Calculated properties

## Cs2V2I3Br3 [P-3m1], superlattice, 2/2 stacking
PBEsol results
remark: not the ground state
volume: 35 Å³ per atom